Cs2LiAl3F12 (space group R-3m) by r2SCAN => Cs-projected ⟨ωph⟩ 57 cm⁻¹, Li-projected ⟨ωph⟩ 316 cm⁻¹, Al-projected ⟨ωph⟩ 463 cm⁻¹, F-projected ⟨ωph⟩ 328 cm⁻¹
Cd2ZnO3 (space group Imm2) by r2SCAN => ⟨ωph⟩ 273 cm⁻¹, Debye characteristic temperature from the first moment of the phonon spectrum 524 K, largest phonon band gap 120 cm⁻¹, zero-point energy 50.8 meV/atom, mass-specific isochoric heat capacity at 298 K 0.370 J/(g K)
Sc4SeS2 (space group R-3m) by r2SCAN => Sc-projected ⟨ωph⟩ 189 cm⁻¹, Se-projected ⟨ωph⟩ 158 cm⁻¹, S-projected ⟨ωph⟩ 284 cm⁻¹
Pb2InI5 (space group I4/mcm, No. 140) by r²SCAN+rVV10 => Pb-projected ⟨ωph⟩ 48 cm⁻¹, In-projected ⟨ωph⟩ 24 cm⁻¹, I-projected ⟨ωph⟩ 69 cm⁻¹
SrTiGe2O7 (space group C2, No. 5) by r2SCAN => Sr-projected ⟨ωph⟩ 150 cm⁻¹, Ti-projected ⟨ωph⟩ 313 cm⁻¹, Ge-projected ⟨ωph⟩ 297 cm⁻¹, O-projected ⟨ωph⟩ 456 cm⁻¹
FeAsP (space group Pmn21, No. 31) by r2SCAN => Fe-projected ⟨ωph⟩ 289 cm⁻¹, As-projected ⟨ωph⟩ 212 cm⁻¹, P-projected ⟨ωph⟩ 343 cm⁻¹
cesium tetrabromocuprate (space group Pnma, No. 62) by r²SCAN+rVV10 => Cs-projected ⟨ωph⟩ 51 cm⁻¹, Cu-projected ⟨ωph⟩ 154 cm⁻¹, Br-projected ⟨ωph⟩ 86 cm⁻¹
monoclinic Ba2BiSbO6 by r2SCAN => Ba-projected ⟨ωph⟩ 95 cm⁻¹, Bi-projected ⟨ωph⟩ 111 cm⁻¹, Sb-projected ⟨ωph⟩ 238 cm⁻¹, O-projected ⟨ωph⟩ 340 cm⁻¹
helvine (Be3Mn4Si3O12S) by r²SCAN+U => Be-projected ⟨ωph⟩ 672 cm⁻¹, Mn-projected ⟨ωph⟩ 190 cm⁻¹, Si-projected ⟨ωph⟩ 596 cm⁻¹, O-projected ⟨ωph⟩ 519 cm⁻¹, S-projected ⟨ωph⟩ 241 cm⁻¹
FeSi-type manganese monosilicide by r2SCAN => Mn-projected ⟨ωph⟩ 241 cm⁻¹, Si-projected ⟨ωph⟩ 303 cm⁻¹
niobium diphosphide (space group C2/m, No. 12) by r2SCAN => ⟨ωph⟩ 278 cm⁻¹, Debye characteristic temperature from the first moment of the phonon spectrum 533 K, largest phonon band gap 25 cm⁻¹, zero-point energy 51.7 meV/atom, mass-specific isochoric heat capacity at 298 K 0.413 J/(g K)
SrLaCuTe2S (space group Cmcm) by r²SCAN+rVV10 => Sr-projected ⟨ωph⟩ 96 cm⁻¹, La-projected ⟨ωph⟩ 113 cm⁻¹, Cu-projected ⟨ωph⟩ 90 cm⁻¹, Te-projected ⟨ωph⟩ 103 cm⁻¹, S-projected ⟨ωph⟩ 204 cm⁻¹
potassium hexafluororhodate(IV) (space group P-3m1, No. 164) by r2SCAN => K-projected ⟨ωph⟩ 113 cm⁻¹, Rh-projected ⟨ωph⟩ 273 cm⁻¹, F-projected ⟨ωph⟩ 277 cm⁻¹
BeAl2S4 (space group I-42m, No. 121) by r2SCAN => Be-projected ⟨ωph⟩ 481 cm⁻¹, Al-projected ⟨ωph⟩ 333 cm⁻¹, S-projected ⟨ωph⟩ 271 cm⁻¹
ZnRuTeO6 (space group P42nm, No. 102) by r2SCAN => Zn-projected ⟨ωph⟩ 189 cm⁻¹, Ru-projected ⟨ωph⟩ 264 cm⁻¹, Te-projected ⟨ωph⟩ 241 cm⁻¹, O-projected ⟨ωph⟩ 461 cm⁻¹
InGeTe3 (space group P-31m, No. 162) by r²SCAN+rVV10 => In-projected ⟨ωph⟩ 93 cm⁻¹, Ge-projected ⟨ωph⟩ 190 cm⁻¹, Te-projected ⟨ωph⟩ 98 cm⁻¹
CuMnCrS4 (space group Imma, No. 74) by r2SCAN => Cu-projected ⟨ωph⟩ 141 cm⁻¹, Mn-projected ⟨ωph⟩ 221 cm⁻¹, Cr-projected ⟨ωph⟩ 237 cm⁻¹, S-projected ⟨ωph⟩ 271 cm⁻¹
Pt8In2As (space group P4/mmm, No. 123) by r2SCAN => Pt-projected ⟨ωph⟩ 106 cm⁻¹, In-projected ⟨ωph⟩ 136 cm⁻¹, As-projected ⟨ωph⟩ 191 cm⁻¹
Cs3Mo2O6F3 (space group P63/mmc, No. 194) by r2SCAN => Cs-projected ⟨ωph⟩ 61 cm⁻¹, Mo-projected ⟨ωph⟩ 280 cm⁻¹, O-projected ⟨ωph⟩ 427 cm⁻¹, F-projected ⟨ωph⟩ 290 cm⁻¹
VRhAs (space group Pnma) by r2SCAN => V-projected ⟨ωph⟩ 194 cm⁻¹, Rh-projected ⟨ωph⟩ 172 cm⁻¹, As-projected ⟨ωph⟩ 210 cm⁻¹
CsTmCdTe3 (space group Cmcm, No. 63) by r²SCAN+rVV10 => Cs-projected ⟨ωph⟩ 53 cm⁻¹, Tm-projected ⟨ωph⟩ 85 cm⁻¹, Cd-projected ⟨ωph⟩ 102 cm⁻¹, Te-projected ⟨ωph⟩ 98 cm⁻¹
YInTeO6 (space group P-31c, No. 163) by r2SCAN => Y-projected ⟨ωph⟩ 171 cm⁻¹, In-projected ⟨ωph⟩ 179 cm⁻¹, Te-projected ⟨ωph⟩ 261 cm⁻¹, O-projected ⟨ωph⟩ 452 cm⁻¹
silver metagermanate (space group P212121, No. 19) by r2SCAN => Ag-projected ⟨ωph⟩ 98 cm⁻¹, Ge-projected ⟨ωph⟩ 283 cm⁻¹, O-projected ⟨ωph⟩ 437 cm⁻¹
BaLaON (space group Pca21, No. 29) by r2SCAN => Ba-projected ⟨ωph⟩ 98 cm⁻¹, La-projected ⟨ωph⟩ 129 cm⁻¹, O-projected ⟨ωph⟩ 262 cm⁻¹, N-projected ⟨ωph⟩ 344 cm⁻¹